Simulation summary

The Au impurity on the (0001) surface of hexagonal Ru (space group P6_3/mmc, hexagonal) (unreconstructed, with the A step (close-packed, with a square microfacet), on the vicinal (01-19) surface with terraces 10.5 Å wide on average, between A and B steps in turn, one Au per 8.1 Å of step, with Au in place of a top-layer Ru atom in the terrace's middle) was studied in PBEsol (remark: converged only to about 0.04 eV), where its work function change relative to the clean surface equals 0.02 eV.
The Ru impurity on the (100) surface of cubic Cu (space group Fm-3m, cubic) (unreconstructed, with the step along [011], on the vicinal (9 -1 1) surface with terraces 11.4 Å wide, one Ru per 7.6 Å of step, with Ru as an adatom on the terrace) was studied in PBEsol (remark: converged only to about 0.04 eV), where its work function change relative to the clean surface equals -0.24 eV.